Crystal & Symmetry & Method & 400–700 nm absorption cross section per volume of a sphere in water in the small-particle limit [μm²/μm³] & 700–1350 nm absorption cross section per volume of a sphere in water in the small-particle limit [μm²/μm³] \\
\hline
ScMgNiRh & P4mm & DFT-r2SCAN & 23 & 4.7 \\
orthorhombic Nb$_{2}$VRu$_{3}$ & #51 & DFT-r2SCAN & 7.2 & 3.1 \\
rhombohedral NiCu$_{6}$ & #166 & DFT-r2SCAN & 22 & 3.5 \\
tetragonal La$_{2}$RhAu$_{3}$Zn$_{4}$ & #115 & DFT-r2SCAN & 22 & 5.0 \\
orthorhombic BaIn$_{2}$Ge & #63 & DFT-r2SCAN & 15 & 5.0 \\
hexagonal Sc$_{3}$Hf$_{2}$Sb$_{3}$ & #193 & DFT-r2SCAN & 17 & 7.0 \\
tetragonal ScTiRh$_{2}$ & #123 & DFT-r2SCAN & 13 & 6.0 \\
orthorhombic Pd$_{7}$Cu$_{2}$Ag$_{3}$ & #69 & DFT-r2SCAN & 21 & 4.6 \\
monoclinic Nb$_{2}$Se$_{2}$S & #11 & DFT-r2SCAN & 11 & 6.7 \\
hexagonal RbAuTe & #194 & r2SCAN+rVV10 & 6.1 & 4.9 \\
Sc4GaPSe2 & P2/m & DFT-r2SCAN & 18 & 8.4 \\
hexagonal Ag$_{5}$Zn & #189 & DFT-r2SCAN & 22 & 1.3 \\
Ir2PtZn8 & Cmmm & DFT-r2SCAN & 20 & 4.4 \\
tetragonal Ta$_{4}$Al$_{5}$ & #139 & DFT-r2SCAN & 12 & 4.9 \\
cubic TiPdSb & #216 & DFT-r2SCAN & 8.5 & 3.2 \\
tetragonal Sr$_{2}$Au$_{7}$Ge & #115 & DFT-r2SCAN & 29 & 5.5 \\